[Hartree-Fock] CdZnAlIn₃O₈ (#160) (remark: doubtful: the cell and its end members may not have kept one structure): formation energy referenced to the R3m phases of CdZnIn₄O₈ and CdZnAl₄O₈ = 72.43 meV/atom